Formula & Symmetry & Theory & Result \\
\hline
Ca3Ta2O8 & C2/c & DFT-r2SCAN & electron effective mass m$_{n}$* (density of states) 8.5 m_e; effective density of states in the conduction band at 300 K 6.2e+20 cm^-3; energy difference between the first and second conduction bands 0.00 eV; hole effective mass 3.6 m_e; hole density-of-states effective mass 9.4 m_e; effective density of states for holes at T = 300 K 7.3e+20 cm^-3 \\
C$_{10}$H$_{22}$O$_{4}$ & P2$_{1}$/c, monoclinic & r2SCAN+rVV10 & electron effective mass m$_{n}$* (density of states) 4.9 m_e; effective density of states in the conduction band at 300 K 2.7e+20 cm^-3; energy difference between the first and second conduction bands 0.08 eV; hole effective mass 6.1 m_e; hole density-of-states effective mass 12 m_e; effective density of states for holes at T = 300 K 1e+21 cm^-3 \\
thallium manganese chromium fluoride Tl$_{3}$Mn$_{2}$CrF$_{9}$ & C2/m, monoclinic & r2SCAN+U & electron effective mass m$_{n}$* (density of states) 0.50 m_e; effective density of states in the conduction band at 300 K 9e+18 cm^-3; energy distance to the next-lowest conduction band with the same spin orientation 0.44 eV; hole effective mass 49 m_e; hole density-of-states effective mass 17 m_e; effective density of states for holes at T = 300 K 1.7e+21 cm^-3 \\
bobjonesite (VO(SO$_{4}$)·3H$_{2}$O) & - & r2SCAN+U+rVV10 & electron effective mass m$_{n}$* (density of states) 14 m_e; effective density of states in the conduction band at 300 K 1.3e+21 cm^-3; energy distance to the next-lowest conduction band with the same spin orientation 0.00 eV; spin splitting between the conduction band edges 0.73 eV; hole effective mass 36 m_e; hole density-of-states effective mass 13 m_e \\